First-principles data

compound & symmetry & system & method & remark & result \\
\hline
C6H6CdINO3 & P-1 & holes & r²SCAN with spin–orbit coupling & The holes are so heavy that they may hop rather than move in bands, which the calculation assumes & Seebeck coefficient (1e+18 cm⁻³ doping, 900 K) 770 μV K⁻¹; Seebeck coefficient (1e+19 cm⁻³ doping, 900 K) 572 μV K⁻¹; Seebeck coefficient (1e+20 cm⁻³ doping, 900 K) 373 μV K⁻¹; Seebeck coefficient (1e+21 cm⁻³ doping, 900 K) 171 μV K⁻¹ \\
BaAgScS$_{3}$ & P2$_{1}$/m, No. 11 & - & DFT-r2SCAN & - & mean onsite force constant of the silver atoms 74 N/m; mean onsite force constant of the barium atoms 67 N/m; mean onsite force constant of the scandium atoms 110 N/m; mean onsite force constant of the sulfur atoms 96 N/m \\
HgGa$_{4}$As$_{4}$Se & R3m, No. 160 & - & r²SCAN with spin–orbit coupling & The undoped crystal's own electrons and holes change the coefficient by 10 μV/K or more up to 10¹⁸ per cm³ at 600 K and up to 10¹⁹ at 900 K, and the second set's often at heavier doping and lower temperature too. Those values, of which some even have their sign reversed, hang on the gap, and on giving electrons and holes the same relaxation time. r2SCAN usually makes a gap too narrow. HSE06 gives these bands a gap of 0.90 eV & carrier concentration n = p in the undoped material at 300 K 1.2e+14 cm^-3; carrier concentration n = p in the undoped material at 600 K 4.8e+16 cm^-3; carrier concentration n = p in the undoped material at 900 K 5e+17 cm^-3 \\
Ca4Bi2O & I4/mmm & electrons & HSE06 with spin–orbit coupling & - & Seebeck coefficient (1e+18 cm⁻³ doping, 600 K) -434 μV K⁻¹; Seebeck coefficient (1e+19 cm⁻³ doping, 600 K) -244 μV K⁻¹; Seebeck coefficient (1e+20 cm⁻³ doping, 600 K) -105 μV K⁻¹ \\
AgAlS2 & P3m1 & electrons & r²SCAN with spin–orbit coupling & - & Seebeck coefficient (1e+18 cm⁻³ doping, 300 K) -409 μV K⁻¹; Seebeck coefficient (1e+19 cm⁻³ doping, 300 K) -253 μV K⁻¹; Seebeck coefficient (1e+20 cm⁻³ doping, 300 K) -155 μV K⁻¹; Seebeck coefficient (1e+21 cm⁻³ doping, 300 K) -47 μV K⁻¹ \\
ordered Cd$_{0.8}$Zn$_{0.2}$Se & R3m, No. 160 & electron transport & r²SCAN with spin–orbit coupling & - & Seebeck coefficient (1e+18 cm⁻³ doping, 300 K) -209 μV K⁻¹; Seebeck coefficient (1e+19 cm⁻³ doping, 300 K) -70 μV K⁻¹ \\
Cu$_{3}$Mo$_{2}$O$_{8}$(OH)$_{2}$ & P$\bar{1}$, No. 2 & - & DFT-r2SCAN & - & mean onsite force constant of the copper atoms 198 N/m; mean onsite force constant of the molybdenum atoms 937 N/m; mean onsite force constant of the oxygen atoms 287 N/m; mean onsite force constant of the hydrogen atoms 269 N/m \\
MgIrO$_{4}$ & Pnc2, No. 30 & 600 K & DFT-r2SCAN & - & 50% quantile of the κ$_{L}$-weighted phonon frequency distribution 84 1/cm; 90% quantile of the κ$_{L}$-weighted phonon frequency distribution 189 1/cm \\
BaZnSi$_{3}$O$_{8}$ & P$\bar{1}$, No. 2 & electron transport & HSE06 with spin–orbit coupling & - & Seebeck coefficient (1e+18 cm⁻³ doping, 600 K) -487 μV K⁻¹; Seebeck coefficient (1e+19 cm⁻³ doping, 600 K) -292 μV K⁻¹; Seebeck coefficient (1e+20 cm⁻³ doping, 600 K) -119 μV K⁻¹ \\
Tl$_{3}$(CO$_{3}$)F & P6$_{3}$/m, No. 176 & - & DFT-r2SCAN & - & NN C–O separation 1.29 Å; NN Tl–O separation 2.60 Å; NN Tl–F separation 2.73 Å \\
Sb$_{3}$O$_{4}$Cl & P2/c, No. 13 & - & DFT-r2SCAN & - & convex hull distance ΔE$_{hull}$ 4 meV atom⁻¹; cohesion energy 3.91 eV per atom; D$_{calc}$ 5.26 g/cc; formation energy per atom including spin-orbit coupling -1.357 eV per atom \\
chalcopyrite Ga$_{0.5}$Al$_{0.5}$As & - & 300 K & DFT-r2SCAN & - & 50% quantile of the κ$_{L}$-weighted phonon frequency distribution 49 1/cm; 90% quantile of the κ$_{L}$-weighted phonon frequency distribution 114 1/cm \\
SrVMoO$_{6}$ & P1, No. 1 & 600 K & r²SCAN+U & - & lattice thermal conductivity κ$_{L}$ in the a direction 2.3 W/mK; lattice thermal conductivity κ$_{l}$ in the b direction 2.2 W/mK; κ$_{L}$ along c 1.1 W/mK \\
Sr3(BO3)As & P63/mmc & electrons & r²SCAN with spin–orbit coupling & - & maximum PF/τ at 300 K with a Seebeck coefficient of at least 100 μV/K in magnitude 2.3 ×10¹⁰ W/(m K² s) \\
perovskite KZnF$_{3}$ & Pm$\bar{3}$m, No. 221 & - & DFT-r2SCAN & - & single-axis rms displacement u$_{rms}$ (K, 0 K) 0.060 Å; single-axis rms displacement u$_{rms}$ (Zn, 0 K) 0.040 Å; single-axis rms displacement u$_{rms}$ (F, 0 K) 0.069 Å \\
CaMg$_{2}$Al$_{2}$N$_{4}$ & Cm, No. 8 & - & DFT-r2SCAN & - & single-axis rms displacement u$_{rms}$ (Ca, 0 K) 0.049 Å; single-axis rms displacement u$_{rms}$ (Mg, 0 K) 0.049 Å; single-axis rms displacement u$_{rms}$ (Al, 0 K) 0.043 Å; single-axis rms displacement u$_{rms}$ (N, 0 K) 0.053 Å \\